First-principles data

When Ti3N2H in R3m is calculated with PBEsol, the volume per atom is 9 Å³/atom.
We ran r2SCAN+rVV10 with independent particles and HSE06's gap, at long wavelengths on Na4P2Se6 in Cmce and found that its zero-frequency birefringence at the independent-particle level is 0.139 and its zero-frequency IPA refractive index n(0) is 2.28.